Simulation summary

A (110)-oriented surface of Hf₂Se₃ in P2₁/m, #11 (film thickness 12.7 Å) was studied in LDA, where its theoretical VBM–CBM gap equals 0.0 eV.